{"compound": "hexagonal Sn3SrTi", "space_group": "P63/mmc, no. 194", "method": "MS-B86bl", "DOS near E_F (about ±0.4 eV) [states/eV per atom]": 0.619}
{"compound": "monoclinic S7Sc5", "space_group": "C2/m, no. 12", "system": "O_{S} defect (site 4 of 4), sublattice concentration 1/21", "method": "vdW-DF-cx", "DOS near E_F (about ±0.4 eV) [states/eV per atom]": 0.250}
{"compound": "monoclinic Ge2Ni7PdSi6", "space_group": "Pm, no. 6", "system": "Ge_{Ni}⁰ defect (next to 2 Ni, 2 Pd and 6 Si), 32-atom host supercell", "method": "PBEsol", "DOS near E_F (about ±0.4 eV) [states/eV per atom]": 0.356}
{"compound": "cubic CoMgRuTa", "space_group": "F-43m, no. 216", "system": "Co_{Mg}⁰ defect, 32-atom host supercell", "method": "PBEsol+SOC", "DOS near E_F (about ±0.4 eV) [states/eV per atom]": 0.462, "net magnetic moment of the simulation cell (spin only) [μB]": 2.898, "maximum site-projected spin moment [μB]": 1.719, "highest atom-resolved orbital moment m_L in absolute value [μB]": 0.143}